{"formula": "Ba3Ag2Sn9", "sg": "Immm, orthorhombic", "xc": "r2SCAN", "lightness (L*)": 82, "color coordinate a*": 0.00, "b* value": 1, "CIE 1976 a,b chroma": 1}
{"formula": "Ti6NbRu5", "sg": "Immm", "xc": "r2SCAN", "lightness (L*)": 82, "color coordinate a*": 1, "b* value": 2, "CIE 1976 a,b chroma": 2}